{"formula": "Rb₂KAuO", "sg": "P4/mmm", "xc": "DFT (PBE)", "heat of formation [eV atom⁻¹]": -0.7}
{"formula": "AuGa₂", "sg": "I4/mcm", "xc": "PBE+D3(BJ)", "remark": "doubtful: it includes the strain energy of another functional's geometry", "heat of formation [eV atom⁻¹]": -0.1}
{"formula": "Si3C", "sg": "R3m", "xc": "WC", "remark": "doubtful: it includes the strain energy of another functional's geometry", "heat of formation [eV atom⁻¹]": 0.3}
{"formula": "AgCuCl₂", "sg": "P3m1", "xc": "DFT (PBE)", "heat of formation [eV atom⁻¹]": -0.4}
{"formula": "Ga₃Al₂AsSb₄", "sg": "Imm2", "xc": "revTPSS", "heat of formation [eV atom⁻¹]": -0.1}
{"formula": "SrCaCd₄Sb₄", "sg": "C2/m", "xc": "DFT (PBEsol)", "heat of formation [eV atom⁻¹]": -0.5}
{"formula": "rock-salt TiC", "sg": "Fm-3m", "xc": "r2SCAN meta-GGA", "remark": "doubtful: it includes the strain energy of another functional's geometry", "heat of formation [eV atom⁻¹]": -1.0, "lab value": "formation enthalpy -184.1 kJ/mol, or -0.954 eV/atom (298.15 K, oxygen bomb calorimetry)"}
{"formula": "Sc3SbAs2Se3Te6", "case": "sheet", "xc": "PW91", "remark": "doubtful: it includes the strain energy of another functional's geometry", "heat of formation [eV atom⁻¹]": -0.7}
{"formula": "KLiNb₂O₆", "sg": "R3", "xc": "DFT (PBE)", "heat of formation [eV atom⁻¹]": -2.5}
{"formula": "Hf₂VRe₃", "sg": "P6₃/mmc", "xc": "DFT (PBE)", "heat of formation [eV atom⁻¹]": -0.4}
{"formula": "AgIn", "sg": "Pm", "xc": "DFT-LDA", "heat of formation [eV atom⁻¹]": 0.0}
{"formula": "Au₂Tl₃Ga", "sg": "Fmm2", "xc": "PET-OMAD-S (machine-learned potential)", "heat of formation [eV atom⁻¹]": 0.0}
{"formula": "HfPt₂S₆", "sg": "P-31m", "xc": "SCAN", "remark": "doubtful: it includes the strain energy of another functional's geometry", "heat of formation [eV atom⁻¹]": -0.9}
{"formula": "ScGaAl₂SiO₈", "sg": "Cm", "xc": "SevenNet-0 (machine-learned potential)", "heat of formation [eV atom⁻¹]": -2.7}
{"formula": "Y3ScGaInN6", "sg": "Cm", "xc": "DFT (PBEsol)", "heat of formation [eV atom⁻¹]": -1.2}
{"formula": "Al₂O₃", "sg": "R-3", "xc": "DFT (PBEsol)", "heat of formation [eV atom⁻¹]": -3.0, "lab value": "Al2O3 (χ): formation enthalpy -397 kcal/mol (298 K)"}
{"formula": "NaAg3Ta2Sb2O12", "sg": "R3", "xc": "DFT (PBE)", "heat of formation [eV atom⁻¹]": -1.6}
{"formula": "alpha-Na₂CO₃", "xc": "PBEsol+D3", "heat of formation [eV atom⁻¹]": -1.9, "lab value": "Na2CO3 (C2/m): formation enthalpy -1130.7 kJ/mol (298.15 K)"}
{"formula": "Pb₂ZrTiO₆", "sg": "Pmm2", "xc": "DFT (PBE)", "heat of formation [eV atom⁻¹]": -2.4}
{"formula": "Ga₂C₃N₆", "sg": "R-3c", "xc": "PBE+D4", "remark": "doubtful: it includes the strain energy of another functional's geometry", "heat of formation [eV atom⁻¹]": -0.1}
{"formula": "Bi₄Sb₂Te₉", "sg": "C2/m", "xc": "PBE+D3", "remark": "doubtful: it includes the strain energy of another functional's geometry", "heat of formation [eV atom⁻¹]": -0.2}
{"formula": "NbTiS4", "sg": "Pmn21", "xc": "DFT (PBEsol)", "heat of formation [eV atom⁻¹]": -1.1}
{"formula": "ordered SiSe₁.₅S₀.₅", "case": "2D form", "xc": "DFT (PBEsol)", "remark": "doubtful: it includes the strain energy of another functional's geometry", "heat of formation [eV atom⁻¹]": -0.5}
{"formula": "Ta₂VC₃", "sg": "Immm", "xc": "rSCAN", "remark": "doubtful: it includes the strain energy of another functional's geometry", "heat of formation [eV atom⁻¹]": -0.7}
{"formula": "TiGeO₄", "sg": "Cmmm", "xc": "DFT-LDA", "remark": "doubtful: it includes the strain energy of another functional's geometry", "heat of formation [eV atom⁻¹]": -2.7}
{"formula": "fluorite-type CoSi₂", "xc": "DFT (PBE)", "remark": "doubtful: it includes the strain energy of another functional's geometry", "heat of formation [eV atom⁻¹]": -0.4, "lab value": "formation enthalpy -24.6 kcal/mol (298 K)"}
{"formula": "rhombohedral GeSe", "sg": "R3m", "case": "sheet, 1 layer", "xc": "MACE-MPA-0 (machine-learned potential)", "remark": "doubtful: it includes the strain energy of another functional's geometry", "heat of formation [eV atom⁻¹]": -0.2}
{"formula": "WHfO₄", "sg": "P-42₁m", "xc": "DFT-LDA", "remark": "doubtful: it includes the strain energy of another functional's geometry", "heat of formation [eV atom⁻¹]": -3.0}
{"formula": "NbWSe₄", "sg": "Pmmn", "xc": "MACE-MPA-0 (machine-learned potential)", "remark": "doubtful: it includes the strain energy of another functional's geometry", "heat of formation [eV atom⁻¹]": -0.7}
{"formula": "Pt₃Se₄S₂", "sg": "R3", "xc": "r2SCAN meta-GGA", "remark": "doubtful: it includes the strain energy of another functional's geometry", "heat of formation [eV atom⁻¹]": -0.4}
{"formula": "ordered W₀.₅Mo₀.₅C", "sg": "P-3m1", "xc": "DFT (PBEsol)", "remark": "doubtful: it includes the strain energy of another functional's geometry", "heat of formation [eV atom⁻¹]": 0.0}
{"formula": "Zr2Ni2In", "sg": "P4/mbm", "xc": "DFT (PBE)", "heat of formation [eV atom⁻¹]": -0.5}